crystal	case	method	remark	result
near-interface V_O plus Cl for SiO2 on Si(001) (interface model 2)	0.8 angstroms inside the silicon from interface 1	HISS	one site in one model; the passivant doesn't stay bonded at the defect; the same calculation in HSE06 missed its lab check	transition level above valence band of Si (+1/-1) 0.93 eV
Si vacancy near the HfO2/Si(001) interface	on the Si side, 1.7 Å from interface 1 (HfO2 on the top (001) face of Si), site with 4 Si nearest neighbors	TASK	one site in one model; a metastable level in HSE06; the defect moves or rebonds away from this site; includes a wider rearrangement of the stack; the carrier is trapped on other atoms nearby; the same calculation in HSE06 missed its lab check	transition level above valence band of Si (-1/-2) 0.80 eV
Pt on Si's site with added H near the interface of Si4O5N2 on Si(001)	3.4 Å into the Si from interface 1	HISS	one site in one model; one charge is only metastable; not checked against measurements	transition level above valence band of Si (-1/-2) 1.59 eV
Si vacancy with added 2 H near the interface of Si2N2O on Si(001)	3.5 angstroms inside the silicon from interface 1	r²SCAN	one site in one model; one charge is only metastable; an unsure charge correction; a broken-symmetry spin state; the same calculation in HSE06 missed its lab check	transition level above valence band of Si (+2/+1) -0.13 eV
O vacancy near the interface of HfO2/SiO2 on the (001) surface of Si	2.8 Å from the second SiO2/HfO2 interface, numbered 3, into amorphous HfO2, 4 Hf bonded	TASK	one site in one model; a metastable level in HSE06; the defect moves or rebonds away from this site; a nearby site is lower; a lower state of another sort isn't counted; a lower structure may be missing; the same calculation in HSE06 missed its lab check	transition level above valence band of Si (+2/+1) 0.89 eV
H-decorated N_Si near the (001) Si–Si3N4 interface	9.0 angstroms inside the silicon from interface 2	HSE	one site in one model; one charge is only metastable; the passivant doesn't stay bonded at the defect; this method missed its lab check	transition level above valence band of Si (+1/0) -0.30 eV